First-principles data

Within PBEsol, BaAu3Ge [I4mm] is found to have a formation energy from the elements of -0.51 eV/atom.